Computed values

Q: What does DFT-r2SCAN give for the (021) surface of Ca5Ni17Ge8 (Amm2) (no spin)?
A: The specific surface energy is 1.42 J m⁻².

Q: What does DFT-r2SCAN give for the (310) surface of Pr2HgSi2 (P4/mbm)?
A: The specific surface energy is 1.04 J m⁻².

Task: estimate the DFT-r2SCAN result for the (411) surface of Fe7Au (Im-3m).
Answer: specific surface energy 2.17 J m⁻²

Q: What does DFT-r2SCAN give for the (100) antiperovskite PtFe$_{3}$N surface?
A: The specific surface energy is 1.78 J m⁻².